Simulation summary

Compound  Space group  Case  Functional  Remark  Result
HSTm  P6̄m2, no. 187  -  DFT-r2SCAN  -  atomic volume 14.3 A^3/atom
GeSc₅Se₅  C2/m, no. 12  -  DFT-r2SCAN  -  E_f -1.79 eV atom⁻¹
AlAs₃KLi₂Na₃  P1̄, no. 2  temperature: 300  Boltzmann equation in PET-MAD, on a structure that the potential relaxed and DFT didn't  -  average κL at 300 K (MLIP, BTE) 0.69 W m⁻¹ K⁻¹; κL along the highest-κL direction (BTE, MLIP, 300 K) 0.86 W m⁻¹ K⁻¹; lattice contribution to the thermal conductivity at 300 K, minimized over direction (Boltzmann equation, ML interatomic potential) 0.54 W m⁻¹ K⁻¹; max-to-min anisotropy ratio of the phonon thermal conductivity at 300 K from BTE calculations with a machine-learned force field 1.60; orientation-averaged phonon thermal conductivity at 300 K excluding phonon-isotope scattering (BTE with MLIP force constants) 0.69 W m⁻¹ K⁻¹; average phonon linewidth as a percentage of frequency at 300 K from a BTE calculation with a machine learning potential (MLP) 6.18 %
In₄Li₂SSe₄  P3̄m1, no. 164  -  r2SCAN with independent particles and HSE06's gap, where absorption reaches 1 per μm  0.34 eV above the gap  absorption onset (α = 1 μm⁻¹) 1.08 eV
LiMgSb (lithium magnesium antimonide)  P4/nmm, no. 129  -  r2SCAN+rVV10  -  E_f -0.59 eV atom⁻¹
PbSnS₂ (lead tin sulfide)  Pmc2₁, no. 26  -  HSE06+D3  -  net magnetic moment μ 0.00 μ_B/atom
Rb₄Pt₃S₅ (rubidium platinum sulfide)  Fmmm, no. 69  -  DFT-r2SCAN  -  E_f -0.99 eV atom⁻¹
Cu3Au2  I4/mmm  -  r2SCAN+rVV10  -  largest principal value of the plasma frequency tensor 8.23 eV
Ba₃CaS₃Te₂ (101̄0) surface  P6₃/m, no. 176  -  r2SCAN+rVV10  -  surface energy per unit area 0.39 J/m^2
Tb₄HfAl₁₅ intermetallic  R3̄m, no. 166  -  DFT-r2SCAN  -  atomic volume 18.7 A^3/atom
Rb₄SnO₄ (rubidium tin oxide)  P2₁2₁2₁, no. 19  -  r2SCAN, from the elastic constants  -  polycrystalline longitudinal sound velocity 3.25 km s⁻¹; polycrystalline transverse sound velocity 1.68 km s⁻¹; elastic Debye temperature 197 K
WMoO6  Pc  -  r2SCAN+U  -  shear modulus 44 GPa; Young's modulus of elasticity 96 GPa
BiInSi₂Te₆  R3, no. 146  -  r2SCAN+rVV10  -  bulk modulus B 25 GPa
BaSb2O6  P-31m  (2-1-12) surface  DFT-r2SCAN  -  surface energy per unit area 0.95 J/m^2
rhombohedral germanium monotelluride  -  -  perturbation theory (r2SCAN)  -  high-frequency dielectric constant ε∞ used in the AMSET calculation 36.9
Ir₂B (iridium boride)  P4₂/mnm, no. 136  -  Meep, on r2SCAN  -  wire-grid PER at 365 nm 27.2 dB; WGP transmittance at 365 nm 66 %
O₇STe₂  Pmn2₁, no. 31  -  r2SCAN+D4  -  net magnetic moment μ 0.00 μ_B/atom
tetragonal zircon BVO  -  -  r2SCAN+D4  -  net magnetic moment μ 0.00 μ_B/atom
Bi₂Mo₃Te₃ (bismuth molybdenum telluride)  C2/m, no. 12  -  r2SCAN+rVV10  -  atomic volume 28.7 A^3/atom
GaLaO₆PbTi (011̄2) surface  R3, no. 146  -  DFT-r2SCAN  -  surface energy per unit area 1.11 J/m^2
inverse Heusler Fe2CoSi  F-43m  -  r2SCAN+DMFT at 600 K with a fixed double counting  -  T_vis of a 10 nm metal film from DMFT 22 %; PM-phase bandgap Eg in the DMFT calculation of optical spectra 0.0 eV; DMFT optical spectral weight below 0.5 eV relative to band theory 70 %; DMFT absorption coefficient at 5000 nm 22.7 per μm; 5000 nm optical reflectivity within DMFT 80 %; α_sol (flat surface, DMFT) 40 %
AsNb₂Se₂  P6₃/mmc, no. 194  -  DFT-r2SCAN  -  ρ 6.78 g/cm^3; energy relative to competing phases 7 meV per atom; density of states at the Fermi level 0.56 per eV per atom
BiScTe3  R3m  -  DFT-HSE06  without spin-orbit coupling  theoretical band-gap energy 1.31 eV
Ge₃SbTe₂ (011̄2) surface  P3̄m1, no. 164  -  r2SCAN+rVV10  -  surface energy per unit area 0.38 J/m^2